Calculated properties

transition state in the aqueous cleavage of the Al-N bond of Al(NH2)2(NH3)-NHAl(NH2)2(NH3) (a cluster model of AlN) by HCl, 3 further explicit waters, etchant at 1 mol/L, its parts already together, direct path with no adduct; at this point: Al-Cl forms and Al-N breaks / ωB97M-V/SMD//B3LYP-D4 / Al(central)–N(leaving) Wiberg index: 0.13 / IAO charge on the central Al atom: 1.29 e / IAO charge on the leaving N: -1.05 e / Wiberg index for the partially formed Al-Cl bond: 0.53